Relaxed structures from a DFT study of these cases:
- a 2-atom Nb cluster on bare cubic TaN(100), distorted
- a single Nb adatom on bare cubic TaN(100), distorted
- a 3-atom Nb cluster on bare cubic TaN(100), distorted
- a 4-atom Nb cluster on bare cubic TaN(100), distorted
- a 5-atom Nb cluster on bare cubic TaN(100), distorted
- a 6-atom Nb cluster on bare cubic TaN(100), distorted

They can include metastable forms and reference structures, such as a clean host or a free molecule. Learned potentials proposed many of the starting structures, and made any amorphous part.

A slab (N48NbTa48), relaxed in PBEsol with the first 32 atoms held:
97
Lattice="12.4087 0 0 0 12.4087 0 0 0 23.4" pbc="T T F"
N 0 0 2
N 3.102 0 2
N 6.204 0 2
N 9.307 0 2
Ta 1.551 1.551 2
Ta 4.653 1.551 2
Ta 7.755 1.551 2
Ta 10.858 1.551 2
N 0 3.102 2
N 3.102 3.102 2
N 6.204 3.102 2
N 9.307 3.102 2
Ta 1.551 4.653 2
Ta 4.653 4.653 2
Ta 7.755 4.653 2
Ta 10.858 4.653 2
N 0 6.204 2
N 3.102 6.204 2
N 6.204 6.204 2
N 9.307 6.204 2
Ta 1.551 7.755 2
Ta 4.653 7.755 2
Ta 7.755 7.755 2
Ta 10.858 7.755 2
N 0 9.306 2
N 3.102 9.306 2
N 6.204 9.306 2
N 9.307 9.306 2
Ta 1.551 10.858 2
Ta 4.653 10.858 2
Ta 7.755 10.858 2
Ta 10.858 10.858 2
N 4.633 1.384 4.113
N 10.825 1.382 4.131
N 1.54 1.707 4.122
N 7.754 1.716 4.107
Ta 12.236 3.102 4.098
N 1.541 4.498 4.122
N 7.755 4.488 4.107
N 4.633 4.82 4.113
N 10.825 4.822 4.131
N 4.646 7.585 4.11
N 10.839 7.596 4.114
N 1.558 7.927 4.114
N 7.747 7.925 4.115
Ta 3.263 9.306 4.147
Ta 9.43 9.306 4.147
N 1.559 10.686 4.114
N 7.748 10.688 4.115
N 4.644 11.029 4.109
N 10.838 11.017 4.115
Ta 0.116 0.014 4.202
Ta 6.321 0 4.19
Ta 3.228 3.102 4.174
Ta 6.062 3.102 4.174
Ta 9.453 3.102 4.163
Ta 0.116 6.189 4.202
Ta 2.946 6.209 4.163
Ta 6.321 6.204 4.19
Ta 9.16 6.208 4.156
Ta 6.069 9.307 4.183
Ta 12.286 9.306 4.199
Ta 2.945 12.404 4.163
Ta 9.159 12.405 4.156
Ta 4.72 1.538 6.204
Ta 7.687 1.494 6.197
N 0.114 3.102 6.16
Ta 4.72 4.666 6.204
Ta 7.687 4.71 6.197
Ta 4.693 7.741 6.202
Ta 7.689 7.716 6.204
Ta 1.51 7.762 6.201
Ta 10.909 7.82 6.204
Ta 10.909 10.793 6.204
Ta 1.51 10.851 6.201
Ta 4.693 10.871 6.202
Ta 7.689 10.897 6.204
Ta 1.575 1.454 6.287
Ta 1.574 4.751 6.287
N 9.307 0.004 6.43
Ta 10.89 1.613 6.35
N 3.152 3.102 6.407
N 9.219 3.102 6.381
Ta 10.891 4.591 6.351
N 9.307 6.2 6.43
N 3.128 9.306 6.445
N 9.277 9.306 6.431
N 6.208 3.102 6.535
N 3.109 6.232 6.494
N 12.376 6.253 6.499
N 3.109 12.38 6.494
N 12.376 12.36 6.499
N 6.187 6.217 6.636
N 0.032 9.306 6.596
N 6.203 9.306 6.551
N 6.187 12.395 6.636
Nb 12.371 3.102 8.133

A slab (N48NbTa48), relaxed in PBEsol with the first 32 atoms held:
97
Lattice="12.4087 0 0 0 12.4087 0 0 0 23.4" pbc="T T F"
N 0 0 2
N 3.102 0 2
N 6.204 0 2
N 9.307 0 2
Ta 1.551 1.551 2
Ta 4.653 1.551 2
Ta 7.755 1.551 2
Ta 10.858 1.551 2
N 0 3.102 2
N 3.102 3.102 2
N 6.204 3.102 2
N 9.307 3.102 2
Ta 1.551 4.653 2
Ta 4.653 4.653 2
Ta 7.755 4.653 2
Ta 10.858 4.653 2
N 0 6.204 2
N 3.102 6.204 2
N 6.204 6.204 2
N 9.307 6.204 2
Ta 1.551 7.755 2
Ta 4.653 7.755 2
Ta 7.755 7.755 2
Ta 10.858 7.755 2
N 0 9.306 2
N 3.102 9.306 2
N 6.204 9.306 2
N 9.307 9.306 2
Ta 1.551 10.858 2
Ta 4.653 10.858 2
Ta 7.755 10.858 2
Ta 10.858 10.858 2
Ta 2.943 0 4.116
Ta 9.129 0 4.135
N 4.648 1.394 4.135
N 10.841 1.379 4.098
N 1.522 1.716 4.121
N 7.76 1.73 4.109
N 1.541 4.486 4.118
N 7.765 4.476 4.11
N 4.638 4.821 4.12
N 10.828 4.841 4.112
Ta 2.951 6.204 4.127
N 4.638 7.588 4.12
N 10.828 7.568 4.111
N 1.542 7.922 4.118
N 7.765 7.932 4.11
N 1.522 10.692 4.121
N 7.76 10.679 4.109
N 4.648 11.014 4.135
N 10.841 11.029 4.098
Ta 0.143 0 4.213
Ta 6.315 0 4.197
Ta 3.228 3.083 4.155
Ta 6.077 3.101 4.208
Ta 9.462 3.112 4.155
Ta 12.268 3.101 4.196
Ta 0.108 6.204 4.204
Ta 6.335 6.204 4.173
Ta 9.127 6.204 4.151
Ta 3.228 9.325 4.155
Ta 6.077 9.307 4.208
Ta 9.462 9.296 4.155
Ta 12.268 9.307 4.196
N 3.223 0 6.178
Ta 7.715 1.569 6.197
Ta 10.867 1.607 6.187
Ta 4.728 4.602 6.203
Ta 7.694 4.62 6.197
Ta 1.475 4.722 6.203
Ta 10.911 4.657 6.197
Ta 1.474 7.686 6.203
Ta 4.728 7.806 6.203
Ta 7.694 7.788 6.197
Ta 10.911 7.751 6.197
Ta 7.715 10.839 6.197
Ta 10.867 10.802 6.187
Ta 4.742 1.653 6.288
Ta 4.742 10.755 6.288
N 9.273 0 6.403
Ta 1.526 1.471 6.357
N 3.085 3.163 6.374
N 3.105 6.204 6.387
N 9.274 6.204 6.406
N 3.085 9.245 6.374
Ta 1.526 10.937 6.357
N 6.223 0 6.487
N 12.268 0 6.486
N 0.026 3.084 6.53
N 9.323 3.125 6.467
N 6.201 6.204 6.533
N 0.026 9.325 6.53
N 9.323 9.283 6.467
N 12.355 6.204 6.635
N 6.241 3.115 6.674
N 6.241 9.293 6.674
Nb 2.989 0 8.13

A slab (N48NbTa48), relaxed in PBEsol with the first 32 atoms held:
97
Lattice="12.4087 0 0 0 12.4087 0 0 0 23.4" pbc="T T F"
N 0 0 2
N 3.102 0 2
N 6.204 0 2
N 9.307 0 2
Ta 1.551 1.551 2
Ta 4.653 1.551 2
Ta 7.755 1.551 2
Ta 10.858 1.551 2
N 0 3.102 2
N 3.102 3.102 2
N 6.204 3.102 2
N 9.307 3.102 2
Ta 1.551 4.653 2
Ta 4.653 4.653 2
Ta 7.755 4.653 2
Ta 10.858 4.653 2
N 0 6.204 2
N 3.102 6.204 2
N 6.204 6.204 2
N 9.307 6.204 2
Ta 1.551 7.755 2
Ta 4.653 7.755 2
Ta 7.755 7.755 2
Ta 10.858 7.755 2
N 0 9.306 2
N 3.102 9.306 2
N 6.204 9.306 2
N 9.307 9.306 2
Ta 1.551 10.858 2
Ta 4.653 10.858 2
Ta 7.755 10.858 2
Ta 10.858 10.858 2
N 4.633 1.38 4.113
N 10.822 1.377 4.125
N 1.545 1.709 4.114
N 7.76 1.722 4.108
Ta 12.232 3.102 4.109
N 1.546 4.495 4.114
N 7.76 4.482 4.108
N 4.633 4.823 4.113
N 10.822 4.827 4.125
Ta 9.153 6.207 4.143
N 4.647 7.58 4.112
N 10.837 7.591 4.118
N 1.564 7.928 4.119
N 7.753 7.927 4.117
Ta 3.266 9.306 4.146
Ta 9.441 9.306 4.135
N 1.564 10.685 4.119
N 7.753 10.685 4.117
N 4.647 11.032 4.112
N 10.837 11.022 4.118
Ta 9.153 12.406 4.143
Ta 0.116 0.016 4.21
Ta 6.322 0.002 4.197
Ta 3.235 3.102 4.172
Ta 6.067 3.102 4.179
Ta 9.465 3.102 4.151
Ta 0.116 6.188 4.21
Ta 2.944 6.21 4.157
Ta 6.322 6.202 4.197
Ta 6.075 9.306 4.196
Ta 12.294 9.306 4.206
Ta 2.944 12.402 4.157
Ta 4.734 1.545 6.205
Ta 7.673 1.492 6.194
N 0.145 3.102 6.166
Ta 4.734 4.659 6.205
Ta 7.673 4.713 6.194
Ta 4.704 7.747 6.204
Ta 7.674 7.718 6.204
Ta 1.503 7.782 6.207
Ta 10.934 7.838 6.208
Ta 1.503 10.831 6.207
Ta 10.934 10.774 6.208
Ta 4.704 10.866 6.204
Ta 7.674 10.895 6.204
Ta 1.58 1.437 6.274
Ta 1.58 4.767 6.274
N 9.304 0.006 6.395
Ta 10.915 1.621 6.357
N 3.152 3.102 6.397
N 9.228 3.102 6.351
Ta 10.915 4.583 6.357
N 9.304 6.198 6.396
N 3.131 9.306 6.449
N 9.286 9.306 6.407
N 3.111 6.236 6.481
N 12.376 6.255 6.504
N 3.112 12.376 6.481
N 12.376 12.357 6.504
N 6.218 3.102 6.557
N 6.211 9.306 6.576
N 6.182 6.218 6.653
N 0.038 9.306 6.651
N 6.182 12.394 6.653
Nb 12.361 3.102 8.132

A slab (N48NbTa48), relaxed in PBEsol with the first 32 atoms held:
97
Lattice="12.4087 0 0 0 12.4087 0 0 0 23.4" pbc="T T F"
N 0 0 2
N 3.102 0 2
N 6.204 0 2
N 9.307 0 2
Ta 1.551 1.551 2
Ta 4.653 1.551 2
Ta 7.755 1.551 2
Ta 10.858 1.551 2
N 0 3.102 2
N 3.102 3.102 2
N 6.204 3.102 2
N 9.307 3.102 2
Ta 1.551 4.653 2
Ta 4.653 4.653 2
Ta 7.755 4.653 2
Ta 10.858 4.653 2
N 0 6.204 2
N 3.102 6.204 2
N 6.204 6.204 2
N 9.307 6.204 2
Ta 1.551 7.755 2
Ta 4.653 7.755 2
Ta 7.755 7.755 2
Ta 10.858 7.755 2
N 0 9.306 2
N 3.102 9.306 2
N 6.204 9.306 2
N 9.307 9.306 2
Ta 1.551 10.858 2
Ta 4.653 10.858 2
Ta 7.755 10.858 2
Ta 10.858 10.858 2
Ta 2.955 0.02 4.137
N 10.833 1.365 4.115
N 1.54 1.724 4.099
N 7.772 1.708 4.085
Ta 3.258 3.101 4.115
N 1.542 4.479 4.099
N 7.774 4.496 4.085
N 4.654 4.797 4.149
N 10.831 4.838 4.115
Ta 2.955 6.185 4.137
Ta 9.148 6.225 4.131
N 4.639 7.576 4.115
N 10.851 7.595 4.125
N 1.576 7.913 4.115
N 7.749 7.928 4.105
Ta 3.252 9.305 4.143
N 1.578 10.699 4.115
N 7.751 10.684 4.105
N 4.637 11.036 4.116
N 10.848 11.017 4.125
Ta 9.147 12.389 4.131
Ta 6.315 0.03 4.19
N 4.655 1.406 4.15
Ta 9.445 3.101 4.173
Ta 12.269 3.102 4.197
Ta 0.112 6.208 4.197
Ta 6.315 6.173 4.19
Ta 6.085 9.307 4.217
Ta 9.448 9.305 4.151
Ta 12.307 9.307 4.201
Ta 0.112 12.403 4.197
Ta 6.103 3.102 4.296
Ta 1.464 1.498 6.177
Ta 10.934 1.573 6.202
N 2.964 3.1 6.239
Ta 10.934 4.63 6.202
Ta 1.464 4.705 6.177
Ta 1.474 7.756 6.203
Ta 4.721 7.834 6.203
Ta 7.702 7.788 6.193
Ta 10.939 7.803 6.215
Ta 4.72 10.777 6.203
Ta 7.701 10.825 6.193
Ta 10.939 10.809 6.215
Ta 1.474 10.855 6.203
Ta 7.772 1.459 6.252
Ta 7.773 4.745 6.252
N 3.095 0.011 6.359
Ta 4.756 1.632 6.382
N 9.377 3.102 6.405
Ta 4.755 4.573 6.381
N 3.096 6.191 6.36
N 9.345 6.276 6.393
N 3.088 9.305 6.437
N 9.345 12.337 6.393
N 6.174 6.256 6.494
N 9.327 9.306 6.458
N 6.172 12.355 6.493
N 0.024 3.102 6.578
N 12.38 6.227 6.61
N 12.38 12.384 6.61
N 0.031 9.306 6.679
N 6.225 9.306 6.66
N 5.004 3.104 7.778
Nb 6.86 3.101 8.093

A slab (N48NbTa48, net moment 0.2 μB), relaxed in r2SCAN+rVV10 with the first 32 atoms held:
97
Lattice="12.4087 0 0 0 12.4087 0 0 0 23.4" pbc="T T F"
N 0 0 2
N 3.102 0 2
N 6.204 0 2
N 9.307 0 2
Ta 1.551 1.551 2
Ta 4.653 1.551 2
Ta 7.755 1.551 2
Ta 10.858 1.551 2
N 0 3.102 2
N 3.102 3.102 2
N 6.204 3.102 2
N 9.307 3.102 2
Ta 1.551 4.653 2
Ta 4.653 4.653 2
Ta 7.755 4.653 2
Ta 10.858 4.653 2
N 0 6.204 2
N 3.102 6.204 2
N 6.204 6.204 2
N 9.307 6.204 2
Ta 1.551 7.755 2
Ta 4.653 7.755 2
Ta 7.755 7.755 2
Ta 10.858 7.755 2
N 0 9.306 2
N 3.102 9.306 2
N 6.204 9.306 2
N 9.307 9.306 2
Ta 1.551 10.858 2
Ta 4.653 10.858 2
Ta 7.755 10.858 2
Ta 10.858 10.858 2
Ta 2.944 0.006 4.115
Ta 9.096 0.009 4.128
N 10.836 1.365 4.124
N 1.53 1.727 4.129
N 7.776 1.751 4.104
Ta 3.238 3.092 4.133
Ta 9.497 3.113 4.147
N 7.785 4.47 4.13
N 4.626 4.838 4.139
N 10.804 4.861 4.108
Ta 2.936 6.214 4.11
Ta 9.085 6.215 4.148
N 10.802 7.564 4.13
N 1.541 7.939 4.133
N 7.778 7.958 4.105
Ta 3.234 9.33 4.133
Ta 9.49 9.314 4.147
N 1.519 10.697 4.115
N 7.768 10.68 4.13
N 4.653 11.026 4.135
N 10.84 11.06 4.091
Ta 6.325 0.01 4.214
N 4.647 1.399 4.15
Ta 6.09 3.112 4.25
Ta 12.264 3.102 4.221
N 1.548 4.489 4.157
Ta 0.096 6.209 4.241
Ta 6.339 6.21 4.184
N 4.629 7.592 4.16
Ta 12.254 9.313 4.219
Ta 0.155 0.008 4.28
Ta 6.086 9.312 4.26
Ta 7.668 1.574 6.204
Ta 10.894 1.614 6.208
Ta 4.761 4.558 6.229
Ta 7.665 4.587 6.223
Ta 1.439 4.744 6.242
Ta 10.945 4.68 6.206
Ta 1.434 7.659 6.228
Ta 10.937 7.717 6.22
Ta 4.753 7.837 6.241
Ta 7.659 7.804 6.207
Ta 7.667 10.815 6.222
Ta 10.895 10.783 6.19
N 3.237 12.407 6.187
Ta 4.761 1.664 6.311
N 3.091 3.157 6.348
N 3.083 9.252 6.342
Ta 4.754 10.732 6.303
N 9.25 -0.001 6.364
Ta 1.51 1.446 6.393
N 9.329 3.122 6.44
N 3.089 6.205 6.36
N 9.27 6.202 6.374
N 9.327 9.284 6.442
Ta 1.511 10.961 6.388
N 6.206 12.404 6.533
N 0.039 3.083 6.584
N 6.184 6.2 6.552
N 0.036 9.324 6.576
N 12.218 12.405 6.577
N 6.251 3.107 6.819
N 12.344 6.203 6.79
N 6.246 9.291 6.817
Nb 2.958 0.005 8.17

A slab (N48NbTa48), relaxed in RPBE with the first 32 atoms held:
97
Lattice="12.4087 0 0 0 12.4087 0 0 0 23.4" pbc="T T F"
N 0 0 2
N 3.102 0 2
N 6.204 0 2
N 9.307 0 2
Ta 1.551 1.551 2
Ta 4.653 1.551 2
Ta 7.755 1.551 2
Ta 10.858 1.551 2
N 0 3.102 2
N 3.102 3.102 2
N 6.204 3.102 2
N 9.307 3.102 2
Ta 1.551 4.653 2
Ta 4.653 4.653 2
Ta 7.755 4.653 2
Ta 10.858 4.653 2
N 0 6.204 2
N 3.102 6.204 2
N 6.204 6.204 2
N 9.307 6.204 2
Ta 1.551 7.755 2
Ta 4.653 7.755 2
Ta 7.755 7.755 2
Ta 10.858 7.755 2
N 0 9.306 2
N 3.102 9.306 2
N 6.204 9.306 2
N 9.307 9.306 2
Ta 1.551 10.858 2
Ta 4.653 10.858 2
Ta 7.755 10.858 2
Ta 10.858 10.858 2
N 10.865 1.372 4.149
N 1.521 1.706 4.15
N 1.52 10.702 4.15
N 10.865 11.036 4.149
Ta 2.967 0 4.174
Ta 9.146 0 4.181
N 4.654 1.404 4.185
N 7.769 1.716 4.157
Ta 3.214 3.079 4.191
Ta 9.47 3.099 4.204
N 1.546 4.498 4.179
N 7.779 4.477 4.161
N 4.638 4.806 4.185
N 10.812 4.833 4.158
Ta 2.968 6.204 4.163
Ta 6.328 6.204 4.226
Ta 9.119 6.204 4.204
N 4.638 7.603 4.185
N 10.812 7.576 4.157
N 1.546 7.91 4.179
N 7.778 7.931 4.161
Ta 3.214 9.329 4.191
Ta 9.47 9.309 4.204
N 7.769 10.692 4.157
N 4.654 11.005 4.185
Ta 0.154 0 4.337
Ta 6.313 0 4.259
Ta 6.104 3.102 4.282
Ta 12.276 3.103 4.26
Ta 0.085 6.204 4.263
Ta 6.104 9.307 4.282
Ta 12.276 9.305 4.26
N 3.253 0 6.278
Ta 7.695 1.604 6.304
Ta 10.879 1.606 6.289
Ta 4.751 4.575 6.319
Ta 7.676 4.59 6.309
Ta 1.444 4.75 6.321
Ta 10.938 4.701 6.307
Ta 1.444 7.659 6.321
Ta 10.938 7.707 6.307
Ta 4.751 7.834 6.319
Ta 7.676 7.818 6.309
Ta 7.695 10.805 6.303
Ta 10.879 10.802 6.289
Ta 4.77 1.665 6.404
Ta 4.77 10.743 6.404
N 9.268 0 6.477
Ta 1.54 1.474 6.485
N 3.087 3.159 6.451
N 3.105 6.204 6.459
N 9.27 6.204 6.483
N 3.087 9.249 6.451
Ta 1.54 10.934 6.485
N 6.236 0 6.616
N 9.336 3.131 6.571
N 9.336 9.278 6.571
N 12.25 0 6.664
N 0.028 3.087 6.678
N 6.198 6.204 6.655
N 0.028 9.322 6.678
N 6.243 3.119 6.96
N 12.362 6.204 6.953
N 6.243 9.289 6.96
Nb 2.963 0 8.275

A slab (N48Nb2Ta48), relaxed in PBEsol with the first 32 atoms held:
98
Lattice="12.4087 0 0 0 12.4087 0 0 0 23.4" pbc="T T F"
N 0 0 2
N 3.102 0 2
N 6.204 0 2
N 9.307 0 2
Ta 1.551 1.551 2
Ta 4.653 1.551 2
Ta 7.755 1.551 2
Ta 10.858 1.551 2
N 0 3.102 2
N 3.102 3.102 2
N 6.204 3.102 2
N 9.307 3.102 2
Ta 1.551 4.653 2
Ta 4.653 4.653 2
Ta 7.755 4.653 2
Ta 10.858 4.653 2
N 0 6.204 2
N 3.102 6.204 2
N 6.204 6.204 2
N 9.307 6.204 2
Ta 1.551 7.755 2
Ta 4.653 7.755 2
Ta 7.755 7.755 2
Ta 10.858 7.755 2
N 0 9.306 2
N 3.102 9.306 2
N 6.204 9.306 2
N 9.307 9.306 2
Ta 1.551 10.858 2
Ta 4.653 10.858 2
Ta 7.755 10.858 2
Ta 10.858 10.858 2
N 4.65 1.397 4.122
N 10.852 1.368 4.119
N 1.562 1.715 4.12
N 7.759 1.714 4.109
Ta 3.24 3.103 4.14
N 1.546 4.486 4.109
N 7.775 4.483 4.11
N 4.651 4.829 4.11
N 10.847 4.814 4.115
Ta 2.954 6.204 4.147
Ta 9.159 6.204 4.144
N 4.651 7.58 4.11
N 10.848 7.595 4.115
N 1.546 7.922 4.109
N 7.775 7.926 4.11
Ta 3.241 9.305 4.139
N 1.563 10.694 4.12
N 7.76 10.694 4.109
N 4.65 11.011 4.122
N 10.851 11.041 4.119
Ta 0.14 0 4.208
Ta 2.974 0 4.16
Ta 6.325 -0.001 4.163
Ta 9.145 0 4.166
Ta 6.088 3.097 4.186
Ta 9.453 3.089 4.162
Ta 12.289 3.087 4.193
Ta 0.116 6.204 4.191
Ta 6.341 6.204 4.194
Ta 6.088 9.312 4.186
Ta 9.454 9.319 4.162
Ta 12.289 9.322 4.193
Ta 10.905 1.584 6.21
Ta 4.706 4.65 6.197
Ta 10.909 4.628 6.208
Ta 1.497 4.682 6.197
Ta 7.726 4.664 6.197
Ta 1.496 7.727 6.197
Ta 7.726 7.744 6.197
Ta 4.706 7.759 6.197
Ta 10.91 7.78 6.207
Ta 10.905 10.825 6.209
N 3.134 0 6.274
N 6.156 0 6.292
Ta 1.454 1.535 6.27
Ta 7.737 1.586 6.259
Ta 4.681 1.751 6.304
Ta 4.683 10.658 6.305
Ta 7.735 10.821 6.259
Ta 1.454 10.874 6.269
N 9.302 -0.001 6.409
N 3.07 3.175 6.395
N 3.093 6.205 6.432
N 9.317 6.204 6.43
N 3.071 9.234 6.394
N 9.325 3.112 6.474
N 9.325 9.297 6.473
N 12.352 0 6.576
N 0.009 3.113 6.607
N 6.252 3.183 6.551
N 6.213 6.204 6.562
N 12.379 6.204 6.581
N 6.252 9.225 6.553
N 0.009 9.296 6.607
Nb 5.823 0.003 8.295
Nb 3.489 12.406 8.282

A slab (N48Nb2Ta48), relaxed in PBEsol with the first 32 atoms held:
98
Lattice="12.4087 0 0 0 12.4087 0 0 0 23.4" pbc="T T F"
N 0 0 2
N 3.102 0 2
N 6.204 0 2
N 9.307 0 2
Ta 1.551 1.551 2
Ta 4.653 1.551 2
Ta 7.755 1.551 2
Ta 10.858 1.551 2
N 0 3.102 2
N 3.102 3.102 2
N 6.204 3.102 2
N 9.307 3.102 2
Ta 1.551 4.653 2
Ta 4.653 4.653 2
Ta 7.755 4.653 2
Ta 10.858 4.653 2
N 0 6.204 2
N 3.102 6.204 2
N 6.204 6.204 2
N 9.307 6.204 2
Ta 1.551 7.755 2
Ta 4.653 7.755 2
Ta 7.755 7.755 2
Ta 10.858 7.755 2
N 0 9.306 2
N 3.102 9.306 2
N 6.204 9.306 2
N 9.307 9.306 2
Ta 1.551 10.858 2
Ta 4.653 10.858 2
Ta 7.755 10.858 2
Ta 10.858 10.858 2
Ta 2.945 0.012 4.145
N 4.651 1.38 4.115
N 10.85 1.374 4.125
N 1.554 1.722 4.116
N 7.763 1.728 4.125
Ta 3.26 3.09 4.145
N 1.566 4.473 4.117
N 7.779 4.48 4.128
N 4.624 4.817 4.12
N 10.852 4.823 4.126
Ta 2.94 6.198 4.15
Ta 9.151 6.213 4.136
N 4.646 7.574 4.096
N 10.865 7.602 4.128
N 1.558 7.936 4.096
N 7.748 7.909 4.128
Ta 3.264 9.312 4.15
Ta 9.462 9.298 4.136
N 1.581 10.694 4.119
N 7.761 10.687 4.126
N 4.638 11.037 4.117
N 10.834 11.03 4.128
Ta 9.15 12.404 4.15
Ta 6.326 0 4.206
Ta 6.094 3.112 4.205
Ta 9.463 3.106 4.15
Ta 12.287 3.102 4.207
Ta 0.124 6.204 4.181
Ta 6.336 6.18 4.183
Ta 6.08 9.306 4.181
Ta 12.277 9.331 4.183
Ta 0.11 12.398 4.205
Ta 1.486 1.538 6.203
Ta 7.689 1.513 6.214
Ta 4.718 1.563 6.203
Ta 10.924 1.589 6.215
Ta 1.49 4.641 6.203
Ta 4.694 4.62 6.201
N 9.339 6.236 6.243
Ta 1.56 7.74 6.182
Ta 4.644 7.77 6.182
N 9.274 9.274 6.244
Ta 1.51 10.891 6.201
Ta 4.714 10.869 6.203
Ta 10.945 4.554 6.259
Ta 7.641 4.707 6.28
Ta 7.546 7.711 6.321
Ta 11.067 7.8 6.321
Ta 10.972 10.804 6.28
Ta 7.668 10.957 6.259
N 3.095 0.018 6.43
N 9.312 0.007 6.394
N 3.11 3.084 6.429
N 9.301 3.095 6.395
N 3.08 6.171 6.437
N 3.124 9.34 6.437
N 0.048 6.189 6.502
N 6.065 6.186 6.542
N 0.139 9.325 6.543
N 6.156 9.322 6.501
N 6.165 0.025 6.645
N 0.04 3.077 6.645
N 6.223 3.103 6.594
N 12.39 12.407 6.594
Nb 9.366 6.572 8.239
Nb 9.247 8.938 8.239

A slab (N48Nb2Ta48), relaxed in PBEsol with the first 32 atoms held:
98
Lattice="12.4087 0 0 0 12.4087 0 0 0 23.4" pbc="T T F"
N 0 0 2
N 3.102 0 2
N 6.204 0 2
N 9.307 0 2
Ta 1.551 1.551 2
Ta 4.653 1.551 2
Ta 7.755 1.551 2
Ta 10.858 1.551 2
N 0 3.102 2
N 3.102 3.102 2
N 6.204 3.102 2
N 9.307 3.102 2
Ta 1.551 4.653 2
Ta 4.653 4.653 2
Ta 7.755 4.653 2
Ta 10.858 4.653 2
N 0 6.204 2
N 3.102 6.204 2
N 6.204 6.204 2
N 9.307 6.204 2
Ta 1.551 7.755 2
Ta 4.653 7.755 2
Ta 7.755 7.755 2
Ta 10.858 7.755 2
N 0 9.306 2
N 3.102 9.306 2
N 6.204 9.306 2
N 9.307 9.306 2
Ta 1.551 10.858 2
Ta 4.653 10.858 2
Ta 7.755 10.858 2
Ta 10.858 10.858 2
N 4.635 1.383 4.122
N 10.838 1.376 4.121
N 1.565 1.722 4.105
N 7.766 1.722 4.111
Ta 3.252 3.121 4.143
N 1.551 4.499 4.134
N 7.763 4.484 4.117
N 4.661 4.826 4.132
N 10.848 4.824 4.111
Ta 0.147 6.207 4.127
Ta 2.953 6.203 4.14
N 4.656 7.582 4.132
N 10.841 7.585 4.113
N 1.556 7.911 4.134
N 7.769 7.925 4.117
Ta 3.251 9.289 4.142
N 1.559 10.687 4.105
N 7.76 10.685 4.109
N 4.638 11.025 4.122
N 10.844 11.033 4.121
Ta 2.948 12.407 4.13
Ta 9.145 12.406 4.145
Ta 0.122 0.002 4.188
Ta 6.325 0.001 4.182
Ta 6.086 3.103 4.205
Ta 9.452 3.104 4.166
Ta 12.281 3.11 4.194
Ta 6.334 6.206 4.199
Ta 9.147 6.203 4.155
Ta 6.085 9.303 4.204
Ta 9.452 9.308 4.165
Ta 12.28 9.296 4.196
Ta 1.492 1.495 6.189
Ta 4.724 1.607 6.21
Ta 7.696 1.562 6.2
Ta 10.886 1.585 6.207
Ta 7.692 4.639 6.211
N 3.06 6.201 6.247
Ta 7.693 7.766 6.21
Ta 4.727 10.801 6.21
Ta 7.698 10.846 6.199
Ta 10.886 10.825 6.207
Ta 1.492 10.916 6.19
Ta 1.505 4.463 6.341
Ta 10.893 4.54 6.254
Ta 4.749 4.558 6.266
N 0.022 6.205 6.251
Ta 4.747 7.848 6.267
Ta 1.506 7.947 6.343
Ta 10.902 7.872 6.257
N 3.113 0 6.396
N 9.281 0 6.416
N 3.118 3.021 6.416
N 9.306 6.203 6.37
N 3.119 9.39 6.414
N 6.19 0 6.546
N 9.296 3.093 6.484
N 6.187 6.204 6.523
N 9.298 9.312 6.482
N 12.357 0.002 6.561
N 12.405 2.991 6.573
N -0.001 9.42 6.576
N 6.242 3.086 6.68
N 6.243 9.319 6.677
Nb 0.328 6.196 8.246
Nb 2.725 6.217 8.231

A slab (N48Nb2Ta48), relaxed in PBEsol with the first 32 atoms held:
98
Lattice="12.4087 0 0 0 12.4087 0 0 0 23.4" pbc="T T F"
N 0 0 2
N 3.102 0 2
N 6.204 0 2
N 9.307 0 2
Ta 1.551 1.551 2
Ta 4.653 1.551 2
Ta 7.755 1.551 2
Ta 10.858 1.551 2
N 0 3.102 2
N 3.102 3.102 2
N 6.204 3.102 2
N 9.307 3.102 2
Ta 1.551 4.653 2
Ta 4.653 4.653 2
Ta 7.755 4.653 2
Ta 10.858 4.653 2
N 0 6.204 2
N 3.102 6.204 2
N 6.204 6.204 2
N 9.307 6.204 2
Ta 1.551 7.755 2
Ta 4.653 7.755 2
Ta 7.755 7.755 2
Ta 10.858 7.755 2
N 0 9.306 2
N 3.102 9.306 2
N 6.204 9.306 2
N 9.307 9.306 2
Ta 1.551 10.858 2
Ta 4.653 10.858 2
Ta 7.755 10.858 2
Ta 10.858 10.858 2
Ta 9.157 0.059 4.099
N 4.637 1.375 4.086
N 10.885 1.396 4.104
N 1.562 1.732 4.111
Ta 3.25 3.103 4.144
Ta 9.438 3.071 4.141
N 1.575 4.489 4.126
N 7.762 4.471 4.087
N 4.629 4.833 4.091
N 10.822 4.805 4.124
Ta 2.934 6.205 4.116
N 4.655 7.587 4.086
N 10.83 7.576 4.111
N 1.532 7.917 4.113
Ta 3.255 9.291 4.131
Ta 9.45 9.308 4.144
N 1.568 10.678 4.11
N 7.78 10.74 4.072
N 4.625 10.988 4.127
N 10.858 11.049 4.094
Ta 0.135 0.007 4.194
N 7.718 1.703 4.163
Ta 6.083 3.075 4.212
Ta 12.295 3.118 4.203
Ta 0.1 6.185 4.204
Ta 6.347 6.23 4.194
Ta 9.133 6.2 4.158
N 7.8 7.909 4.169
Ta 6.156 9.34 4.239
Ta 12.281 9.308 4.188
Ta 2.962 12.407 4.154
Ta 6.296 12.391 4.278
Ta 1.481 1.55 6.2
Ta 4.611 1.595 6.22
Ta 10.971 1.617 6.192
Ta 4.706 4.574 6.179
Ta 10.942 4.627 6.212
Ta 1.449 4.669 6.214
Ta 7.742 4.741 6.173
Ta 1.421 7.708 6.195
Ta 4.591 7.718 6.236
Ta 10.886 7.776 6.192
Ta 10.97 10.832 6.174
Ta 1.501 10.874 6.194
N 9.503 0.069 6.253
Ta 7.918 11.009 6.291
Ta 7.661 1.488 6.419
N 3.069 3.148 6.42
N 9.306 3.086 6.381
N 3.044 6.168 6.395
N 9.274 6.247 6.372
Ta 7.439 8.027 6.39
N 2.99 9.262 6.377
N 9.342 9.309 6.372
Ta 4.682 10.626 6.355
N 3.07 12.372 6.386
N 6.243 3.133 6.532
N 6.184 6.194 6.49
N 0.008 0.003 6.586
N 12.351 6.196 6.635
N 0.018 9.291 6.597
N 0.037 3.121 6.677
N 5.656 8.82 7.497
N 7.455 0.031 7.87
Nb 5.554 0.062 8.201
Nb 6.589 10.281 8.411
